formula & space group & method & cohesive energy E_coh [eV/atom] & experiment \\
\hline
lutetium monosilicide & Cmcm, no. 63 & DFT-r2SCAN & 5.35 & - \\
cubic perovskite calcium zirconate & - & DFT-r2SCAN & 6.66 & - \\
calcite-type cobalt carbonate & - & DFT-r2SCAN & 5.56 & - \\
chalcopyrite copper gallium telluride & - & r2SCAN+rVV10 & 3.36 & cohesive energy = 3.239 eV per atom (heat of atomization) \\